First-principles data

crystal; space group; system; functional; remark; result
Rh; Fm-3m; Cl on Rh's site, 108-site supercell; r2SCAN; -; "QTAIM atomic charge q(Cl) -0.40 e; shortest Cl-Rh interatomic distance 2.43 angstrom; off-center displacement of Cl 0.39 angstrom; number of nearest neighbors of the Cl atom 7; Ω_rel 4.0 Å3; minimum eigenvalue of the force-dipole tensor 6.6 eV"
monoclinic zirconium dioxide; -; pair made of Si on the Zr site and Ge on the Zr site (Si_Zr–Ge_Zr), charge +1, spin 1/2, about C1 symmetry, nucleus: Zr with 7 O at 2.04 to 2.29 Å, 2.19 Å from the atom with the most spin; HSE06; "the isotropic part is numerically unsure by about 3 MHz; the isotropic part lacks core polarization"; "⁹¹Zr principal hyperfine coupling constant of smallest magnitude 4.42 MHz; ⁹¹Zr principal hyperfine coupling constant of intermediate magnitude 7.02 MHz; largest-magnitude principal value of the ⁹¹Zr hyperfine tensor 7.54 MHz"
the first transition state in the aqueous cleavage of the Si-Si bond of SiH2-Si on an edge of a ten-atom cage cut from silicon and capped with H, as on a (100) face (a cluster model of silicon) by HF; -; "3 further explicit waters, etchant at 1 mol/L, associative path; at this point: Si-F forms and 2 H transfers"; B3LYP-D4/C-PCM; -; "Si(central)–Si(leaving) bond length 2.465 angstrom; abs(ν_imag) 447 cm-1; length of the partially formed Si-F bond 1.924 angstrom; attack angle relative to the bond to the leaving group 173 degrees"
diamond (carbon); -; substitutional W dopant (W_C), charge -1, spin 1/2, about D2d symmetry, nucleus: W with 12 C at 1.86 to 2.60 Å, part of the defect and with the most spin; HSE06; -; "net unpaired spin inside the atomic Voronoi polyhedron 0.653 electrons; integrated s spin density inside the atomic PAW sphere 0.060 electrons; N_p↑ − N_p↓ in the atom's PAW sphere -0.001 electrons; d-projected spin magnetization within the atom's PAW sphere 0.660 electrons; f-projected spin magnetization within the atom's PAW sphere -0.001 electrons"
gas-phase abstraction Rh(C2H4)2(acac) + NH2 → Rh(CH3C(O)CHC(CH2)O)(C2H4)2 + NH3; -; acac: acetylacetonate; transition-state theory with Eckart tunneling on PW6B95-D3(BJ)//ωB97X-D3(BJ); not checked against measurements; "common logarithm of the high-pressure limiting rate coefficient in cm³ molecule⁻¹ s⁻¹ at 100 °C -15.2; common logarithm of the high-pressure limiting rate coefficient in cm³ molecule⁻¹ s⁻¹ at 200 °C -14.8; common logarithm of the high-pressure limiting rate coefficient in cm³ molecule⁻¹ s⁻¹ at 300 °C -14.5; common logarithm of the high-pressure limiting rate coefficient in cm³ molecule⁻¹ s⁻¹ at 400 °C -14.3"
β-Si₃N₄(0001) surface with 6.0 NH₂ and 6.0 NH groups per nm²; -; "N atom (in C4H13N2Si; bonded to 2 H and Si) of the adsorbed product of the step N-SiH2(NEt2)* + NH2 → N-SiH(NH2)(NEt2)* + H (earlier: SiH2(NEt2)2 binds at N-H and loses NEt2 as HNEt2), surface coverage 0.67 nm⁻²"; r²SCAN ΔSCF on r²SCAN+rVV10 geometries; "its lab check passed, but had no case like this; the product may have lower forms"; "N 1s core-level binding energy (CLBE, from the surface's pre-adsorption vacuum level, aligned to one measured peak) 402.70 eV; ΔBE(N 1s) vs. the substrate peak 2.28 eV; N 1s initial-state shift vs. the substrate line 1.04 eV; final-state contribution to the N 1s core-level shift relative to the substrate peak 1.24 eV"
Aurivillius-phase strontium bismuth tantalate; Cmc2₁; Mg interstitial defect (Mgᵢ); HSE06; -; "distance between Mg and its nearest neighbor O in the +2 charge state 1.90 angstrom; distance between Mg and its nearest neighbor O in the 0 charge state 1.90 angstrom"
RhSi (rhodium silicide); Pnma; V impurity, rich limits from the elemental reference phases or the onset of spontaneous vacancy formation, neglecting secondary compound phases; r2SCAN; "this method missed its lab check; this route is in doubt"; "equilibrium E_a for Rh-vacancy-assisted diffusion from the ground-state site, Rh-rich 6.63 eV; activation energy for Rh-vacancy-mediated diffusion at equilibrium under Si-rich conditions, referenced to the most stable site 4.03 eV"
O vacancy near the interface of amorphous SiO₂ on monolayer MoS₂; -; distance to interface 2 = 3.2 Å, in a-SiO₂, Si coordination number 2; HSE06+D3(BJ); "one site in one model; one charge is only metastable; not converged with the cell's size; this method missed its lab check; includes rebonding"; ΔQ (+2/0) 17.1 amu^½ Å
NiSi(010) surface step SiF2I2(ad) → SiFI2(ad) + F(ad) (Ni/Si-terminated, cell edges b < a < c); -; -; harmonic transition-state theory on RPBE//rev-vdW-DF2; "the path may rise further; only an estimate, as no saddle converged"; "log10 k_b (s⁻¹ per site, unit coverages) at 300 °C 0.5; log10 of the reactive sticking probability at 300 °C -11.4"
3C-silicon carbide; F4̄3m; pair made of a H interstitial defect and Al on the Si site (Hᵢ–Al_Si), 3C polytype, charge 0, Cs symmetry, local vibrational mode: the highest of 3, mainly a stretch of C-H; r2SCAN; -; "fraction of the mode's kinetic energy localized on the defect's H atom 0.93; mode KE fraction on one C (1.10 Å from defect H) 0.07; angle of the mode eigenvector to a ⟨110⟩ axis at the defect's hydrogen atom 3 degrees"
gaseous Cu(dmae)2; -; name: bis(2-dimethylaminoethoxo)copper; B2GP-PLYP-D3(BJ)//ωB97X-D3(BJ); not checked against measurements; "vertical IP 6.38 eV; AIE 6.09 eV; electron affinity (adiabatic, anion rearranged) 1.42 eV"